crystal, system, theory, remark, result
"Cl-covered InP(110) at a coverage of 4.1 Cl atoms/nm², starting from the clean surface", "reaction 1/2 Cl2(g) → Cl(surface), 1.47 nm² supercell", RPBE//r²SCAN+rVV10, "r2SCAN+rVV10 missed its lab check on metals; a rebuilt layer, which a real surface needn't reach", mean reaction energy between zero coverage and this coverage -1.58 eV; average ΔE of reaction over the coverage range from 2.7 per nm² to the present coverage -1.86 eV
"O-covered Cu(110) at a coverage of 1.4 O atoms/nm², starting from the clean surface", "reaction H2O(g) → O(surface) + H2(g), 0.72 nm² supercell", rev-vdW-DF2//r²SCAN+rVV10, r2SCAN+rVV10 missed its lab check, mean reaction energy between zero coverage and this coverage 0.78 eV
H-terminated Si(110) (one H per top Si atom) with 2.4 HCl per nm² adsorbed, "reaction HCl(g) → HCl(surface, split or whole), 1.25 nm² supercell", HSE06//r²SCAN+rVV10, "r2SCAN+rVV10 missed its lab check on metals; a rebuilt layer, which a real surface needn't reach", mean reaction energy between zero coverage and this coverage -0.52 eV; average ΔE of reaction over the coverage range from 1.6 per nm² to the present coverage -0.59 eV
"β-Si3N4(0001) with 6.0 NH2 and 6.0 NH per nm², after adsorbing 1.3 HF per nm²", "reaction HF(g) → HF(surface, split or whole), 1.50 nm² cell", rev-vdW-DF2//r²SCAN+rVV10, not checked against measurements, mean reaction energy between zero coverage and this coverage -1.03 eV; average ΔE of reaction over the coverage range from 0.7 per nm² to the present coverage -1.26 eV
"N-covered Al(110) at a coverage of 1.1 N atoms/nm², starting from the clean surface", "reaction NH3(g) → N(surface) + 3/2 H2(g), 0.90 nm² supercell", RPBE//r²SCAN+rVV10, r2SCAN+rVV10 missed its lab check, mean reaction energy between zero coverage and this coverage 0.11 eV
"hydroxylated monoclinic HfO2(001), with 7.6 bridging OH per nm², after replacing 5.7 OH per nm² by Cl", "reaction OH(surface) + 1/2 Cl2(g) → Cl(surface) + 1/2 O2(g) + 1/2 H2(g), 1.05 nm² cell", r²SCAN+rVV10, not checked against measurements, mean reaction energy between zero coverage and this coverage 1.60 eV
"initially bare anatase TiO2(101), after replacing 7.8 O per nm² by S", "reaction O(surface) + H2S(g) → S(surface) + H2O(g), 1.16 nm² supercell", RPBE//r²SCAN+rVV10, not checked against measurements, mean reaction energy between zero coverage and this coverage 0.63 eV; average ΔE of reaction over the coverage range from 5.2 per nm² to the present coverage 1.09 eV
"H-covered Ru(0001) at a coverage of 7.9 H atoms/nm², starting from the clean surface", "reaction 1/2 H2(g) → H(surface), 0.76 nm² supercell", rev-vdW-DF2//r²SCAN+rVV10, r2SCAN+rVV10 missed its lab check, mean reaction energy between zero coverage and this coverage -0.58 eV; average ΔE of reaction over the coverage range from 5.3 per nm² to the present coverage -0.55 eV
"otherwise clean, siloxane-terminated (0001) surface of α-quartz SiO2 at an adsorbed HF coverage of 0.7 nm⁻²", "reaction HF(g) → HF(surface, split or whole), 1.44 nm² supercell", rev-vdW-DF2//r²SCAN+rVV10, "not checked against measurements; a rebuilt layer, which a real surface needn't reach", mean reaction energy between zero coverage and this coverage -1.34 eV
"initially bare RuAl(110), after adsorbing 4.0 O per nm²", "reaction 1/2 O2(g) → O(surface), 1.00 nm² cell", r²SCAN+rVV10, "this method missed its lab check; r2SCAN+rVV10's magnetism here may be an artefact; this coverage is unstable against its neighbours, or a lower structure was missed", mean reaction energy between zero coverage and this coverage -3.30 eV; average ΔE of reaction over the coverage range from 1.0 per nm² to the present coverage -3.31 eV
originally bare MgO(100) in which 0.7 O per nm² were replaced by 2 F apiece, "reaction O(surface) + F2(g) → 2 F(surface) + 1/2 O2(g), 1.41 nm² supercell", r²SCAN+rVV10, not checked against measurements, mean reaction energy between zero coverage and this coverage -4.63 eV
"initially bare NiAl(110), after adsorbing 4.3 O per nm²", "reaction H2O(g) → O(surface) + H2(g), 0.92 nm² cell", r²SCAN+rVV10, this method missed its lab check, mean reaction energy between zero coverage and this coverage -1.18 eV
rearranged bare β-Ga2O3(010) after 2-for-1 replacement of oxygen by chlorine (2.9 O replaced per nm²), "reaction O(surface) + 2 HCl(g) → 2 Cl(surface) + H2O(g), 1.37 nm² supercell", rev-vdW-DF2//r²SCAN+rVV10, "not checked against measurements; a rebuilt layer, which a real surface needn't reach", mean reaction energy between zero coverage and this coverage -2.10 eV; average ΔE of reaction over the coverage range from 0.7 per nm² to the present coverage -1.94 eV
"initially bare W(110), after adsorbing 10.6 O per nm²", "reaction O(g) → O(surface), 0.85 nm² cell", rev-vdW-DF2//r²SCAN+rVV10, r2SCAN+rVV10 missed its lab check, mean reaction energy between zero coverage and this coverage -7.29 eV
"H-covered Ni(100) at a coverage of 8.3 H atoms/nm², starting from the clean surface", "reaction H(g) → H(surface), 0.96 nm² supercell", rev-vdW-DF2//r²SCAN+rVV10, r2SCAN+rVV10 missed its lab check; its electronic state is in doubt, mean reaction energy between zero coverage and this coverage -2.95 eV
"AlN(10-10), with one NH2 on each top Al and one H on each top N, after replacing 6.5 NH2 per nm² by F", "reaction NH2(surface) + HF(g) → F(surface) + NH3(g), 0.93 nm² supercell", rev-vdW-DF2//r²SCAN+rVV10, not checked against measurements, mean reaction energy between zero coverage and this coverage -1.17 eV; average ΔE of reaction over the coverage range from 4.3 per nm² to the present coverage -0.93 eV
initially clean GaN(10-10) with 6.1 adsorbed HCl molecules per nm², "reaction HCl(g) → HCl(surface, split or whole), 0.99 nm² supercell", (RPA+rSE)@PBEsol//r²SCAN+rVV10, not checked against measurements, mean reaction energy between zero coverage and this coverage -2.85 eV
surface formed by adsorbing H atoms on bare bixbyite In2O3(111) at an areal density of 10.1 nm⁻², "reaction H(g) → H(surface), 1.78 nm² supercell", RPBE//r²SCAN+rVV10, "not checked against measurements; a rebuilt layer, which a real surface needn't reach; electrons probably enter the slab's conduction band, so it's sensitive to the cell and method", mean reaction energy between zero coverage and this coverage -2.56 eV
wurtzite ZnO(0001) slab prefluorinated with 5.6 bridge-site F/nm² and then modified by substituting 2 F for each of 0.9 O/nm², "reaction O(surface) + F2(g) → 2 F(surface) + 1/2 O2(g), 1.08 nm² supercell", rev-vdW-DF2//r²SCAN+rVV10, "not checked against measurements; a rebuilt layer, which a real surface needn't reach; the polar slab has an unscreened field", mean reaction energy between zero coverage and this coverage -4.58 eV
"restructured amorphous InGaZnO4 bearing OH groups, of which 0.9 per nm² have been replaced with fluorine", "reaction OH(surface) + 1/2 F2(g) → F(surface) + 1/2 O2(g) + 1/2 H2(g), 1.16 nm² supercell", RPBE//r²SCAN+rVV10, not checked against measurements; one patch of a glass that a learned potential made, mean reaction energy between zero coverage and this coverage -0.82 eV
Si0.5Ge0.5(100)-(2×1):H surface (one H on each dimer atom) with 1.6 O per nm² then adsorbed, "reaction 1/2 O2(g) → O(surface), 1.23 nm² supercell", r²SCAN+rVV10, "this method missed its lab check on metals; a rebuilt layer, which a real surface needn't reach; one random arrangement of the alloy", mean reaction energy between zero coverage and this coverage -3.68 eV; average ΔE of reaction over the coverage range from 0.8 per nm² to the present coverage -3.75 eV
"initially bare Mo(110), after adsorbing 4.8 Cl per nm²", "reaction HCl(g) → Cl(surface) + 1/2 H2(g), 0.84 nm² cell", RPBE//r²SCAN+rVV10, r2SCAN+rVV10 missed its lab check, mean reaction energy between zero coverage and this coverage -1.61 eV
"Cl-covered Ge(100) at 12.5 Cl atoms/nm², starting from the clean p(2×2) buckled-dimer surface", "reaction 1/2 Cl2(g) → Cl(surface), 1.28 nm² supercell", RPBE//r²SCAN+rVV10, "r2SCAN+rVV10 missed its lab check on metals; a rebuilt layer, which a real surface needn't reach", mean reaction energy between zero coverage and this coverage -1.33 eV; average ΔE of reaction over the coverage range from 9.4 per nm² to the present coverage -1.12 eV
originally adsorbate-free (111) facet of bixbyite Y2O3 after an uptake of 3.1 HCl per nm², "reaction HCl(g) → HCl(surface, split or whole), 1.94 nm² supercell", r²SCAN+rVV10, "not checked against measurements; a rebuilt layer, which a real surface needn't reach", mean reaction energy between zero coverage and this coverage -2.90 eV; average ΔE of reaction over the coverage range from 1.5 per nm² to the present coverage -2.40 eV